{"compound": "Li3CuF6", "space_group": "R-3", "system": "(11-20) surface", "method": "r²SCAN+U+rVV10", "ionization energy [eV]": 8.32}
{"compound": "HfZr3O8", "space_group": "P-1", "system": "(112) surface", "method": "r2SCAN", "ionization energy [eV]": 6.82}
{"compound": "MgSnAsP(102) surface", "space_group": "#24", "method": "r²SCAN+rVV10", "ionization energy [eV]": 5.37}
{"compound": "Ti4SnO10", "space_group": "P-1", "system": "(-111) surface", "method": "r2SCAN", "ionization energy [eV]": 7.92}